Computed values

Compound, Space group, Case, Functional, Remark, Result
ZnAlAsSe, R3m, Sn on As's site, "the study of a defect (r2SCAN, against HSE06's band edges, with one trapped carrier's self-interaction removed)", -, mid-gap defect formation energy in the most favourable chemical-potential limit 1.49 eV
Tb-Ni-Ga compound Tb2NiGa, Amm2, -, r²SCAN, 4f moments left out, net magnetization 0.0 μ_B/atom
zeta-Mn2N, Pbcn, "neutral N vacancy, N-rich", r²SCAN, -, defect formation enthalpy ΔHf 1.3 eV
Mg24InAl15N32, P1, -, r2SCANh, -, calculated band gap in the presence of spin-orbit coupling 3.85 eV; theoretical density 3.29 g cm⁻³; signed distance to the hull of all other phases (positive above) 111 meV atom⁻¹
bismuth beryllium selenide BiBe26Se27, F-43m, -, HSEsol, -, theoretical density 4.57 g cm⁻³; signed distance to the hull of all other phases (positive above) 83 meV atom⁻¹
silver magnesium indium telluride AgMg2InTe4, I-42m, "(001)-oriented surface, slab: large", the study of adsorption in HSE06 (starting from r2SCAN+rVV10's structures), at this coverage, Ead of H using HSE06 1.37 eV
PdSi15B8P8, C2, (100)-oriented surface, r²SCAN, -, surface energy 1.5 J m⁻²
Y8RuSi7O28, Cm, -, r2SCAN0, -, net magnetization 0.0 μ_B/atom
thorium palladium silicide Th3Pd2Si4, C2/m, (001)-oriented surface, r²SCAN, -, work function 3.9 eV
Ag2GaAlTe4, I-4, (121) surface, r2SCAN+rVV10, -, surface energy 0.5 J m⁻²
NaBaScSi2O7, P21/m, -, r2SCAN+rVV10, -, net magnetization 0.0 μ_B/atom
Fe-Pd-In compound FePd6In, P4/mmm, -, r²SCAN, -, calculated VBM–CBM gap 0.0 eV
barium oxide Ba4O3, Pm-3m, (310)-oriented surface, r²SCAN, -, work function 2.2 eV
SrCdAl3, I-4m2, -, r²SCAN, -, bulk modulus B 55 GPa
magnesium cadmium zinc selenide Mg2CdZnSe4, I-42m, (102)-oriented surface, r²SCAN, -, ionization energy 6.2 eV
strontium niobium molybdenum oxide Sr2NbMoO6, C2/m, -, r2SCAN+rVV10, -, V/N 13 Å³ per atom